- ordered ZnIBr0.5Cl0.5 (010) surface (space group Cmc21, No. 36): r²SCAN surface energy per unit area 0.02 J/m^2
- InGaF4 (space group Cc), (100) surface: r²SCAN (remark: may be polar) surface energy per unit area 0.92 J/m^2
- Re3B4 (space group Cmcm), (131) surface: r²SCAN surface energy per unit area 3.55 J/m^2
- AgBa15O40ReW7 (100) surface (space group Cm, No. 8): r²SCAN surface energy per unit area 0.58 J/m^2
- ordered Ni2Ge0.5Si0.5 (010) surface (space group Pmn21, No. 31), ISPIN = 1: r²SCAN surface energy per unit area 1.64 J/m^2
- Cd15Ge8P32PbSi8 (10-1) surface (space group P2, No. 3): r²SCAN surface energy per unit area 0.70 J/m^2
- B6LuTa2 (01-12) surface (space group R-3m, No. 166): r²SCAN surface energy per unit area 2.39 J/m^2
- CTa2 (10-14) surface (space group P63/mmc, No. 194): r²SCAN surface energy per unit area 2.83 J/m^2
- FeCoBe2 (space group I4/mmm), (112) surface: r²SCAN surface energy per unit area 2.32 J/m^2
- Li4Sc3Zr7Ir8Cu3Sn6Sb4 (space group Cm), (001) surface: r²SCAN (remark: may be polar) surface energy per unit area 1.65 J/m^2
- AcCl3 (21-30) surface (space group P63/m, No. 176): r²SCAN+rVV10 surface energy per unit area 0.34 J/m^2
- ILiMg2Te2 (150) surface (space group Cmc21, No. 36): r²SCAN+rVV10 surface energy per unit area 0.38 J/m^2
- monoclinic BaBiO3 (110) surface (space group C2/m, No. 12): r²SCAN surface energy per unit area 0.65 J/m^2
- HfLu2O4S5Zn4 (100) surface (space group C222, No. 21): r²SCAN (remark: may be polar) surface energy per unit area 2.08 J/m^2
- Hf3Ti2Ta7Au3 (space group Cmmm), (010) surface: PBEsol surface energy per unit area 1.60 J/m^2
- Au2BaTe2 (010) surface (space group Fmmm, No. 69): r²SCAN+rVV10 surface energy per unit area 0.35 J/m^2
- C5Ta2Ti4 (10-1) surface (space group C2/m, No. 12): r²SCAN surface energy per unit area 2.13 J/m^2
- Cl4Cs2I2Pd (101) surface (space group I4/mmm, No. 139): r²SCAN (remark: may be polar) surface energy per unit area 0.20 J/m^2
- B30Nb13ReTi (10-12) surface (space group P-6m2, No. 187): r²SCAN surface energy per unit area 2.44 J/m^2
- Ba2In2O5 (space group I4122), (211) surface: r²SCAN surface energy per unit area 0.84 J/m^2
- AsCu2Li4S8Sb (112) surface (space group P-4, No. 81): r²SCAN surface energy per unit area 0.40 J/m^2
- ordered Mg0.5Cd0.5As2 (10-2) surface (space group Pc, No. 7): r²SCAN surface energy per unit area 0.53 J/m^2
- Ti8Ge16O47Se (space group P1), (1-10) surface: r²SCAN surface energy per unit area 0.60 J/m^2
- AlBiO6PbTi (11-26) surface (space group R3m, No. 160): r²SCAN surface energy per unit area 1.01 J/m^2
- PdY (410) surface (space group P213, No. 198): r²SCAN (remark: perhaps lowered by a distortion) surface energy per unit area 0.94 J/m^2
- Ba4P2S (space group I-42d), (211) surface: r²SCAN+rVV10 (remark: perhaps lowered by a distortion) surface energy per unit area 0.68 J/m^2
- Ba4Nb2O9 (space group P321), (10-11) surface: r²SCAN surface energy per unit area 0.72 J/m^2
- IrLa (211) surface (space group I41md, No. 109): r²SCAN surface energy per unit area 0.24 J/m^2
- B2 RhY (110) surface: r²SCAN surface energy per unit area 1.41 J/m^2
- TaNbCu2Al2 (space group Amm2), (111) surface: r²SCAN surface energy per unit area 2.38 J/m^2
- NiPTa (013) surface (space group Pnma, No. 62), ISPIN = 1: r²SCAN surface energy per unit area 1.99 J/m^2
- In2SeS (space group Pmn21), (012) surface: r²SCAN+rVV10 surface energy per unit area 0.68 J/m^2